Simulation summary

r²SCAN+rVV10 predicts that Sc3Sb2S (P-3m1) has a mass density of 5.07 g/cm3, a formation energy with respect to competing phases of 59 meV per atom, an atomization energy per atom of 4.97 eV/atom and an electronic density of states at the Fermi level N(EF) of 0.31 per eV per atom.